HSE gives a substitutional Te atom (Te_Si) in Si (energetically preferred configuration in each charge state) a (+2/+1) double donor level above the valence band of 0.72 eV, a d(ET − EV)/dp, +2/+1 level of -7 meV/GPa and a ∂(E_CBM − ε(+2/+1))/∂P of -10 meV/GPa. In experiments on Si (Fd-3m), the defect level above the valence band is 0.73 eV (for Te, double donor, Te+/Te2+ (A-center), optical threshold, approximate, photo-ESR).
G0W0@r2SCAN + r2SCAN relaxation energies gives an interstitial C atom (C_i) in ordered Hf0.5Zr0.5O2 in P21 (ordered alloy) (remark: a lower state may be missing; the host's gap may be too narrow; not converged with the cell's size; not checked against measurements) a (−1/−2) double acceptor level above the valence band of 3.94 eV.